We ran EAM (force field) on Co2Ag [P-3m1] and found that its elastic constant C44 is 46.05 GPa, its Poisson's ratio (Hill average) is 0.349, its longitudinal speed of sound in a polycrystal is 4.803 km/s, its transverse speed of sound in a polycrystal is 2.311 km/s and its elastic Debye temperature is 326.6 K.
We ran r²SCAN on YScInN3 [P2/m] and found that its calculated widest gap near the Fermi level is 1.472 eV and its calculated gap between filled and empty levels is 1.472 eV.
We ran HSE on a neutral Cu vacancy in Pd5Au2Cu [I4/mmm] (32-atom cell, from the pure elements) (remark: doubtful: it includes the strain energy of another functional's geometry) and found that its formation energy is 1.4 eV.
We ran MACE-MPA-0 (machine-learned potential) on V_In^{×} (next to 3 Cu, 6 In and 2 Ni) in NiCuIn3 [P3m1] (30-atom supercell, elemental reference states) and found that its formation energy is 0.7 eV.
We ran DD-RSH-CAM on Zn8S3Se3Te2 [P3m1] and found that its calculated widest gap near the Fermi level is 1.694 eV and its calculated gap between filled and empty levels is 1.694 eV.
We ran SevenNet-l3i5 (machine-learned potential) on B_Al^{×} in GaAlBN3 [Cc] (36-atom supercell, elemental reference states) and found that its formation energy is 1.5 eV.
We ran r²SCAN on Cs2RbNbOF5 [I4mm] (remark: doubtful: the average over energy may be far from the value at the Fermi level itself, and can even change the other way) and found that its density of states within about 0.2 eV of the Fermi level is 0.552 states/eV per atom.
We ran HSE on Sr2Cu2In2Se3S3 [Cm] and found that its calculated band gap is 1.3 eV.